r²SCAN+rVV10//rev-vdW-DF2 gives *CH$_2$C(C)CH → *CH$_2$C(C)C + *H over Ru(0001) (remark: the same calculation in rev-vdW-DF2 missed its lab check) an energy barrier for the surface reaction from the adsorbed initial state of 0.72 eV. rev-vdW-DF2 gives MoOBr$_4$* → MoBr$_4$* + O* on the Si-terminated (10-11) surface of hexagonal MoSi$_2$ (remark: this method missed its lab check; the surface itself rearranges; only an estimate, as no saddle converged; further bonds break past the saddle) an energy barrier for the surface reaction from the adsorbed initial state of 0.40 eV. rev-vdW-DF2 gives *CH$_3$CH(CH$_3$)OH → *CH$_3$CH(CH$_2$)OH + *H over Rh(111) (remark: this method missed its lab check) an energy barrier for the surface reaction from the adsorbed initial state of 0.68 eV and an apparent activation barrier, referenced to the gas-phase reactant of -0.15 eV. rev-vdW-DF2 predicts that the formation of CH$_3$* and N* from CH$_3$N* on the Mo/N-terminated β-Mo$_2$N(001) slab (remark: this method missed its lab check) has an energy barrier for the surface reaction from the adsorbed initial state of 1.03 eV. r²SCAN+rVV10//rev-vdW-DF2 predicts that dissociation of surface-bound cyclo[CH(SiI$_2$)CHCHCHCH] into cyclo[CH(SiI)CHCHCHCH]* and I* on NiSi$_2$(111) terminated by Si (remark: the same calculation in rev-vdW-DF2 missed its lab check) has an energy barrier for the surface reaction from the adsorbed initial state of 0.57 eV. optB88-vdW//rev-vdW-DF2 predicts that SiHBr$_2$(ads) → SiHBr(ads) + Br(ads) on C54-TiSi$_2$(131) (Si/Ti termination, a < b < c) (remark: the same calculation in rev-vdW-DF2 missed its lab check) has an energy barrier for the surface reaction from the adsorbed initial state of 0.03 eV. r²SCAN+rVV10//rev-vdW-DF2 predicts that the surface reaction CO$_2$* → CO* + O* on the Ni-terminated δ-Ni$_2$Si(100) surface (axes b < a < c) (remark: the same calculation in rev-vdW-DF2 missed its lab check) has an energy barrier for the surface reaction from the adsorbed initial state of 0.63 eV and an apparent activation barrier, referenced to the gas-phase reactant of -0.02 eV. rev-vdW-DF2 gives the reaction Al(CH3CH(CH2)CH3)2(iPr-amd)* → Al(CH3CH(CH2)CH3)(iPr-amd)* + CH3CH(CH2)CH3* on Al/Co-terminated CoAl(110) (iPr-amd: N,N'-diisopropylacetamidinate) (remark: this method missed its lab check; further bonds break past the saddle) an energy barrier for the surface reaction from the adsorbed initial state of 0.08 eV and an apparent activation barrier, referenced to the gas-phase reactant of -1.41 eV. optB88-vdW//rev-vdW-DF2 gives scission of CH$_2$OH* into HCHO* and H* on γ-TiAl(110) terminated by Al (remark: the same calculation in rev-vdW-DF2 missed its lab check) an energy barrier for the surface reaction from the adsorbed initial state of 0.53 eV. RPBE//rev-vdW-DF2 predicts that the reaction Pt(CH3)3(Cp)* → Pt(cyclo[CCHCHCHCH])(CH3)3* + H* on Si-terminated PtSi(011) (axes b < a < c) (remark: the reactant is unbound in this method, so this means little) has an energy barrier for the surface reaction from the adsorbed initial state of 0.96 eV. RPBE//rev-vdW-DF2 predicts that the reaction CH3C(CH2)CH2* → tmm* + H* on Si-terminated tetragonal WSi2(112) (tmm: trimethylenemethane) has an energy barrier for the surface reaction from the adsorbed initial state of 0.97 eV. rev-vdW-DF2 gives Ti(NH$_2$)F$_2$(a) → TiF$_2$(a) + NH$_2$(a), TiN(100), N/Ti termination (remark: this method missed its lab check) an energy barrier for the surface reaction from the adsorbed initial state of 1.28 eV. RPBE//rev-vdW-DF2 gives dissociation of surface-bound cyclo[CH(SiH)CHCHCHCH] into cyclo[CH(Si)CHCHCHCH]* and H* on CoSi$_2$(111) terminated by Si an energy barrier for the surface reaction from the adsorbed initial state of 1.00 eV. r²SCAN+rVV10//rev-vdW-DF2 gives splitting of CCHCC* into co-products CHC* and C2* on the (110) face of tungsten (remark: the same calculation in rev-vdW-DF2 missed its lab check) an energy barrier for the surface reaction from the adsorbed initial state of 0.16 eV. rev-vdW-DF2 gives the surface dissociation step CO$_2$* + * → CO* + O* on Al/Ir-terminated IrAl(110) (remark: this method missed its lab check) an energy barrier for the surface reaction from the adsorbed initial state of 0.22 eV and an apparent activation barrier, referenced to the gas-phase reactant of -0.28 eV. RPBE//rev-vdW-DF2 predicts that *CH$_2$C(O)CHNCH$_2$O → *CH$_2$C(O)CHNCHO + *H over Cu(111) has an energy barrier for the surface reaction from the adsorbed initial state of 1.21 eV. rev-vdW-DF2 predicts that *CH$_3$N(CH$_2$)CH$_3$ → *CH$_3$N(CH$_2$)CH$_2$ + *H over Mo(110) (remark: this method missed its lab check) has an energy barrier for the surface reaction from the adsorbed initial state of 0.63 eV. r²SCAN+rVV10//rev-vdW-DF2 predicts that *CH$_2$CH$_2$CH$_2$C → *CHCH$_2$CH$_2$C + *H over Ir(211) (remark: the same calculation in rev-vdW-DF2 missed its lab check) has an energy barrier for the surface reaction from the adsorbed initial state of 0.22 eV. RPBE//rev-vdW-DF2 gives the formation of H* and P* from PH* on the Si-terminated IrSi(011) slab (bulk lattice parameters b < a < c) an energy barrier for the surface reaction from the adsorbed initial state of 0.35 eV. optB88-vdW//rev-vdW-DF2 gives the elementary step cyclo[CH$_2$CH$_2$CH$_2$CH$_2$CH$_2$]* ⟶ cyclo[CH$_2$CH$_2$CH$_2$CH$_2$CH]* + H* on the Ru/Si-terminated (110) facet of RuSi in the CsCl structure (remark: the same calculation in rev-vdW-DF2 missed its lab check) an energy barrier for the surface reaction from the adsorbed initial state of 1.14 eV and an apparent activation barrier, referenced to the gas-phase reactant of 0.52 eV. r²SCAN+rVV10//rev-vdW-DF2 gives COOH* → CO* + OH* on Si-terminated TaSi$_2$(10-12) (remark: the same calculation in rev-vdW-DF2 missed its lab check; the surface itself rearranges) an energy barrier for the surface reaction from the adsorbed initial state of 0.95 eV. optB88-vdW//rev-vdW-DF2 gives the reaction ScCp2Cl* → ScCpCl* + (Cp)* on Al/Sc-terminated Al3Sc(111) (remark: the same calculation in rev-vdW-DF2 missed its lab check; DFT didn't follow the whole path) an energy barrier for the surface reaction from the adsorbed initial state of 0.25 eV and an apparent activation barrier, referenced to the gas-phase reactant of -1.26 eV. rev-vdW-DF2 gives splitting of chemisorbed AlBrI$_2$ into adsorbed AlBrI and an iodine adatom on Al-terminated Al$_3$Ti(110) (remark: this method missed its lab check) an energy barrier for the surface reaction from the adsorbed initial state of 0.02 eV and an apparent activation barrier, referenced to the gas-phase reactant of -2.34 eV. rev-vdW-DF2 gives the reaction Al(dmap)Cl2* → Al(dmap)Cl* + Cl* on Al/Ni-terminated NiAl(110) (dmap: 1-dimethylamino-2-propoxide) (remark: this method missed its lab check; an adsorbate has partly split; the saddle has no imaginary mode on a rigid slab; the top lies below the separated reactants or products) an energy barrier for the surface reaction from the adsorbed initial state of 0.04 eV. RPBE//rev-vdW-DF2 predicts that the reaction SiClOC(CH3)(CHC(CH3)(O))* → SiOC(CH3)(CHC(CH3)(O))* + Cl* on Ni/Si-terminated NiSi(010) (axes b < a < c) has an energy barrier for the surface reaction from the adsorbed initial state of 0.70 eV. RPBE//rev-vdW-DF2 predicts that CNH* → CN* + H* on the N-terminated ε-TaN(10-11) surface (remark: a much lower path may exist) has an energy barrier for the surface reaction from the adsorbed initial state of 0.96 eV. rev-vdW-DF2 gives the reaction Ta(CH3CH(CH2)CH3)F4* → Ta(CH3C(CH2)CH3)F4* + H* on Al-terminated Al3Ta(110) (remark: this method missed its lab check; the barrier may be too low, as DFT didn't follow the whole path) an energy barrier for the surface reaction from the adsorbed initial state of 0.51 eV. r²SCAN+rVV10//rev-vdW-DF2 predicts that the reaction BOCH(CH2N(CH3)2)(CH3)* → dmap* + B* on Ni(111) (dmap: 1-dimethylamino-2-propoxide) (remark: the same calculation in rev-vdW-DF2 missed its lab check) has an energy barrier for the surface reaction from the adsorbed initial state of 2.18 eV. r²SCAN+rVV10//rev-vdW-DF2 gives the CH$_3$CHCH* → CH$_3$CCH* + H* step on the Si-terminated RhSi(011) slab (MnP prototype, axes b < a < c) (remark: the same calculation in rev-vdW-DF2 missed its lab check) an energy barrier for the surface reaction from the adsorbed initial state of 1.07 eV. RPBE//rev-vdW-DF2 gives splitting of chemisorbed OSiO into adsorbed SiO and an oxygen adatom on Al-terminated RuAl(100) an energy barrier for the surface reaction from the adsorbed initial state of 1.42 eV. RPBE//rev-vdW-DF2 gives the surface dissociation step Al(CH$_2$CHCH$_2$)I* + * → Al(CH$_2$CHCH$_2$)* + I* on Al/Rh-terminated RhAl(110) (remark: DFT didn't follow the whole path) an energy barrier for the surface reaction from the adsorbed initial state of 0.03 eV. r²SCAN+rVV10//rev-vdW-DF2 predicts that *CH$_3$CH$_2$CH → *CH$_3$CH$_2$C + *H over Co(0001) (remark: the same calculation in rev-vdW-DF2 missed its lab check) has an energy barrier for the surface reaction from the adsorbed initial state of 0.21 eV.